Simulation summary

Ga4AlAs5 [Cm], substitutional Hg impurity at the Ga site (site 2 of 4), site fraction 1/12 | r²SCAN | lattice constant a: 6.977 Å | lattice constant b: 4.032 Å | lattice constant c: 16.57 Å | mean distance from the doped site to its 4 nearest neighbours: 2.589 Å | change in volume per atom: 1.324 %
MgZnGa3AlO8 [R3m] | GGA-PBEsol | density: 5.279 g/cm³ | mean distance to the nearest neighbour: 1.951 Å | lattice constant a: 5.883 Å | lattice constant c: 14.29 Å | mean distance from Zn to its 4 nearest neighbours: 1.970 Å | mean distance from Mg to its 4 nearest neighbours: 1.966 Å
ThCr2Si2 [I4/mmm], neutral H interstitial, calculated in a cell of 25 atoms | optB86b-vdW | density of states within about 0.4 eV of the Fermi level: 0.850 states/eV per atom | net spin moment of the cell: 0.001 μB | largest spin moment on one atom: 2.132 μB
SrIn2P2 [P63/mmc], neutral In on the Sr site, calculated in a cell of 30 atoms | GGA-PBE (remark: doubtful: the moment doesn't fit the electron count, so bands are partly filled on this k-mesh) | net spin moment of the cell: 0.555 μB | largest spin moment on one atom: 0.085 μB
zinc-blende InSb [F-43m], (110) surface, 13.7 Å film | MACE-MPA-0+D3(BJ) (machine-learned potential) | surface energy: 0.6 J/m²
(010) SnSiO4 surface [Cmmm], 6.4 Å thick layer | GGA-PBEsol | computed band gap: 1.6 eV
Cs2PtCl6 [Fm-3m], Te substituting for Cl, 1 in 24 | r2SCAN0 | computed gap between filled and empty levels: 2.061 eV | net spin moment of the cell: 1 μB | largest spin moment on one atom: 0.540 μB
TaNbSi4 [P2], substitutional Hf impurity at the Nb site (site 1 of 2), site fraction 1/6 | GGA-PBEsol | substitution energy: 0.2 eV
HfTiN [Cmmm], Na substituting for Hf, 1 in 8 | GGA-PBEsol | lattice constant a: 6.905 Å | lattice constant b: 7.560 Å | lattice constant c: 3.121 Å | mean distance from the doped site to its 3 nearest neighbours: 2.297 Å | change in volume per atom: 0.456 %
RhO2 [P42/mnm], (001) surface, 9.3 Å film | GGA-PBEsol | density of states within about 0.2 eV of the Fermi level: 0.746 states/eV per atom
TaNbVN3 [P3m1], neutral Nb-on-V antisite, 24-atom cell | LAK | density of states within about 0.4 eV of the Fermi level: 0.086 states/eV per atom
Si3GeN4O2 [P1] | GGA-PBE | density: 3.214 g/cm³ | mean distance to the nearest neighbour: 1.692 Å | lattice constant a: 4.963 Å | lattice constant b: 5.333 Å | lattice constant c: 5.345 Å | mean distance from Ge to its 4 nearest neighbours: 1.826 Å